Compound & System & Method & Remark & Shortest Si–Co bond length [Å] & Maximum bond distance r_max(Si–Co) [Å] & Bond length d(Si-Si) [Å] & r(Si_surf–O_ads) [Å] \\
\hline
bare CoSi2(111), ending in a Si-Co-Si trilayer & surface Si atom (bonded to 3 Co and Si, and to O of the adsorbate; 0.1 Å above the adsorbate-free surface's top heavy atom) beside intact adsorbed Co(CO)3(NO), coverage 0.91 per nm² & r2SCAN+rVV10 & at best metastable, as a reacted form is lower & 2.25 & 2.34 & 2.56 & 1.76 \\